Calculated properties

At the PBEsol level, Cl randomly substituted for Ir in IrAl [Pm-3m, #221] (2.8 per 100 lattice sites, or 6% of the Ir sites) (remark: many defects may have changed form on relaxing) shows a typical distance from Cl to the nearest Cl of 4.77 Å, a typical distance from Cl to the nearest Ir of 2.49 Å, a typical distance from Cl to the nearest Al of 2.34 Å, a typical distance from Ir to the nearest Ir of 2.96 Å, a typical distance from Ir to the nearest Al of 2.55 Å and a typical distance from Al to the nearest Al of 2.95 Å.
At the PBEsol level, Cl randomly substituted for N in zirconium mononitride [Fm-3m, #225] (12.0 per 100 lattice sites, or 24% of the N sites) shows a typical distance from Cl to the nearest Cl of 3.06 Å, a typical distance from Cl to the nearest N of 3.19 Å, a typical distance from Cl to the nearest Zr of 2.50 Å, a typical distance from N to the nearest N of 3.21 Å, a typical distance from N to the nearest Zr of 2.18 Å and a typical distance from Zr to the nearest Zr of 3.00 Å.